DFT results

| Compound | System | Method | Remark | Anharmonic wavenumber estimated from a Morse potential [cm-1] |
|---|---|---|---|---|
| alpha-cristobalite SiO2 (101) surface carrying 4.9 × 10¹⁴ single silanols/cm² | band of the O-H stretch of weakly hydrogen-bonded OH bonded to Si (the lower in wavenumber of 2 such; one mode per cell) at the reacting site before the step O-HfI3* + H2S → O-HfI2(SH)* + HI (earlier: HfI4 binds at O-H and loses I as HI), 1.6 nm² cell | r²SCAN+rVV10 | such values missed their lab check in r2SCAN+rVV10; rough for a hydrogen-bonded group | 3393 |
| OH/NH-terminated β-Si3N4(0001) (6.0 OH nm⁻², 6.0 NH nm⁻²) | band of the N-H stretch of hydrogen-bonded NH bonded to two Si (2 modes per cell) at the reacting site before the step O-H* + HfCl4 → O-HfCl3* + HCl, 1.5 nm² cell | r²SCAN+rVV10 | such values missed their lab check in r2SCAN+rVV10; rough for a hydrogen-bonded group | 3239 |
| amorphous InGaZnO4 surface carrying 6.9 × 10¹⁴ OH/cm² | band of the O-H stretch of weakly hydrogen-bonded OH bonded to Ga and In (one mode per cell) at the reacting site after the step O-H* + O-Si(SiCl3)Cl2* → (O)2Si(SiCl3)Cl* + HCl (earlier: Si2Cl6 binds at O-H and loses Cl as HCl; SiCl3 = trichlorosilyl), 1.2 nm² cell | r²SCAN+rVV10 | such values missed their lab check in r2SCAN+rVV10; one small patch, and a learned potential made the glass; the product may have lower forms; rough for a hydrogen-bonded group | 3523 |
| hydroxylated monoclinic HfO2(-111), with 2.3 terminal OH and 2.3 bridging OH per nm² | band of the O-H stretch of hydrogen-bonded OH bonded to two Hf (one mode per cell) at the reacting site before the step O-H* + GaEt3 → O-GaEt2* + C2H6, 1.3 nm² cell | r²SCAN+rVV10 | such values missed their lab check in r2SCAN+rVV10; rough for a hydrogen-bonded group | 2813 |